Simulation summary

r2SCAN predicts that Hf2NSb(0001) in P6_3/mmc has a surface energy of 1.0 J/m².

r2SCAN predicts that Ir3Ru3V2(20-21) in P-6m2 has a surface energy of 2.9 J/m².